Simulation summary

Calculations on N adlayer on the mixed Al/Ru-terminated RuAl(110) surface (1.01 nm² cell) with optB88-vdW//rev-vdW-DF2 (remark: not checked against measurements; the surface itself rearranges; at best metastable in rev-vdW-DF2; may be far too high, as forms that rebuild the surface were set aside) yield a mean reaction energy per adsorbate for forming the adlayer from N2(g), at 13.8 nm⁻² of -0.19 eV.
With r2SCAN meta-GGA, we obtain for a Zn atom (bonded to 4 O at 1.91 to 2.12 Å) in amorphous 1:2:1 indium-gallium-zinc oxide (defect-free, quenched sample 5) (remark: such values missed their lab check; a learned potential made the glass; the sign means little, as η is near 1) a ⁶⁷Zn quadrupole coupling constant (C_Q) of 20.0 MHz and an EFG asymmetry parameter η of 0.93.
Calculations on an O atom (bonded to C and Hf) of intact adsorbed Hf(OiPr)4 on clean (110) surface of molybdenum (coverage 0.65 per nm²) with PBEsol ΔSCF on r2SCAN+rVV10 geometries (remark: its lab check passed, but had no case like this; a charge-transfer final state, so the main line may lie higher) yield an O 1s BE (vs. EF, one-point calibration to experiment) of 531.46 eV.
With r2SCAN ΔSCF on r2SCAN+rVV10 geometries, we obtain for a surface Ti atom (bonded to 5 O; 4.5 Å below the adsorbate-free surface's top heavy atom) beside reacted XeF2 (split into Xe (with no bond to the surface) and 2 × F (on Ti)) on bare anatase TiO2(101) (coverage 0.86 per nm²) (remark: its lab check passed, but had no case like this; other products may be lower; less sure for a transition metal in a compound) a Ti 2p3/2 binding energy shift relative to the substrate peak of -0.17 eV, a Ti 2p3/2 XPS shift due to initial-state effects, measured from the substrate's own peak of -0.22 eV and a Ti 2p3/2 XPS shift due to final-state effects, measured from the substrate's own peak of 0.05 eV.
With RPBE//rev-vdW-DF2, we obtain for the reaction Al(C2H5)2(acac)* → Al(C2H5)(acac)* + C2H5* on Al/Cu-terminated θ-CuAl2(101) (acac: acetylacetonate) (remark: the saddle has no imaginary mode on a rigid slab; the surface itself rearranges; the barrier may be too low, as DFT didn't follow the whole path; the barrier may be far too high, as the path may not begin at the reactant's lowest pose) an ETS relative to the gas-phase reactant of 1.81 eV.
Calculations on a 4-atom Mg cluster on Si(100)-(2×1), with one H on each dimer atom (lowest form found, unreacted with the surface) with DFT (PBEsol) (remark: the same calculation in r2SCAN+rVV10 missed its lab check; rests on an intact structure that is metastable against reacting with the surface) yield a ΔE per atom relative to bulk metal of 0.91 eV, a per-atom atomization energy of the supported cluster, to free atoms and the bare surface of 0.80 eV and a fragmentation energy into adsorbed clusters of 2 and 2 atoms of 0.58 eV.
With LAK on r2SCAN geometries, we obtain for an In atom (bonded to 4 O; to 5 O without the defect; 2.65 Å from the defect) at an O vacancy (charge 0; the missing O was bonded to 3 In; nearest metals In at 2.0 Å, In at 2.3 Å, In at 2.6 Å, Zn at 3.2 Å and Zn at 3.3 Å) in amorphous InZnO_x (In/Zn = 1/1) (remark: such values missed their lab check, which had only other elements; a learned potential made the glass; it may ionize in a larger cell) a ¹¹⁵In C_Q of -114 MHz.
With r2SCAN meta-GGA, we obtain for an extra Ag atom in amorphous Zn2SiO4 (charge +1, mean over cells) (remark: a learned potential made the glass) a Bader net charge qB of Ag at the initial site of the migration path of 0.68 e, a net spin moment at the initial site of the migration path of 0.0 μB, a minimum Ag–neighbour separation at the beginning of the migration path of 2.17 Å and a strain energy of the glass in the initial state of migration of 0.56 eV.
With PBE0-D3(BJ)//ωB97X-D3(BJ), we obtain for the reactant complex of the gas-phase ligand exchange Sn(N(CH3)2)4 + Zn(C2H5)2 → Sn(N(CH3)2)3(C2H5) + Zn(N(CH3)2)(C2H5) (singlet) (remark: not checked against measurements) an enthalpy at 298 K with respect to the infinitely separated reactants of -49.0 kJ mol⁻¹.
With r2SCAN+rVV10//rev-vdW-DF2, we obtain for cyclo[CH2CH2CH2CH2CH2CH]* → cyclo[CH2CH2CH2CH2CHCH]* + H* on Si/Ti-terminated Ti5Si3(0001) (remark: the same calculation in rev-vdW-DF2 missed its lab check; run without spin, with rev-vdW-DF2's change with spin added; the program warned about an electronic state) an intrinsic activation energy of the surface step, from the adsorbed reactant of 1.09 eV.
Calculations on the reaction HCHO* → CH2* + O* on Ir(111) precovered with 1.9 (Cp) per nm² (1.61 nm² cell) with rev-vdW-DF2 (remark: this method missed its lab check on clean surfaces' barriers; the layer has a lower arrangement that the search missed; any barrier to entering the layer is left out) yield an ETS relative to the gas-phase reactant of 0.00 eV.
With HSE06 on r2SCAN geometries, we obtain for an extra Ti atom in organosilicate glass (SiCOH) with two methyl groups to three Si (charge +2, Fermi level at mid-gap, mean over cells' lowest sites) (remark: not checked against measurements; the glass is a bond-switching model) a solution energy relative to an isolated Ti atom of -3.10 eV.
With ωB97X-D3(BJ), we obtain for the saddle point of the gas-phase ReCl5 + (CH3)2NNH2 → Re(CH3N(CH3)NH)Cl4 + HCl protolysis step (triplet path) an absolute value of the imaginary frequency of 982 cm-1, a Hirshfeld group charge Q of the atoms originating from the first reactant of -0.43 e and an excess of spin-up over spin-down electrons on the first reactant's atoms of 2.02.
With r2SCAN meta-GGA, we obtain for the Hf-H pair (Hf_La–H_i) in hexagonal lanthanum(III) oxide (charge 0, at a 4-fold site of O, Cs symmetry, atom: the defect's H, with 6 La and 6 O as neighbours) a largest principal self-force constant with all other atoms frozen of 4.23 eV/Å², a middle eigenvalue of the on-site force-constant matrix with all other atoms held fixed of 3.00 eV/Å², a lowest eigenvalue of the single-atom Hessian (all other atoms frozen) of 2.29 eV/Å² and an EZP(H) − EZP(D) in the harmonic approximation of 49 meV.
Calculations on gaseous W(NH2)2Br3 with ωB97M-V//ωB97X-D3(BJ) yield a 2S+1 (ground state) of 2.
Calculations on an In atom (bonded to 5 O; 3.89 Å from the defect) at an O vacancy holding two H (charge 0; as two H on metals; the missing O was bonded to 1 In, 1 Ga and 2 Zn; nearest metals Ga at 1.6 Å, Zn at 1.9 Å, In at 2.5 Å, Zn at 2.7 Å and Zn at 3.4 Å) in amorphous 4:2:3 indium-gallium-zinc oxide with LAK on r2SCAN geometries (remark: such values missed their lab check, which had only other elements; a learned potential made the glass) yield a ¹¹⁵In C_Q of 235 MHz.